Calculated properties

With PET-OMat-S (machine-learned potential), we obtain for a neutral Ca vacancy in Ca3Ag3PAs2 (P3) (27-atom cell, from the pure elements) a ΔE$_f$ of 3.30 eV. Calculations on a neutral W vacancy defect ($\mathrm{Vac_{W}}$) (site 2 of 3) in ordered W$_{0.75}$Mo$_{0.25}$B$_2$ (P3m1) (pure-element reservoirs, 48-atom supercell) with MACE-MPA-0 (machine-learned potential) yield a ΔE$_f$ of 2.68 eV. With PET-OMat-S (machine-learned potential), we obtain for a neutral Ge vacancy defect ($\mathrm{Vac_{Ge}}$) (site 1 of 2) in Ge$_2$SiN$_4$ (Cc) (pure-element reservoirs, 28-atom supercell) a ΔE$_f$ of 7.83 eV. Calculations on a neutral Sc-on-Al antisite in Sc3AlN4 (R-3m) (32-atom cell, from the pure elements) with DFT-PBEsol yield a ΔE$_f$ of -1.26 eV.